## RuCoCuAl (space group P4mm), +2.25% shear strain between [001] and [110]
HSE12s results
theoretical Eg: 0.0 eV

## orthorhombic Ir₃Fe₃Cu₂ (space group Cmmm)
PET-OMat-S (machine-learned potential) results
atomic volume: 13 Å3/atom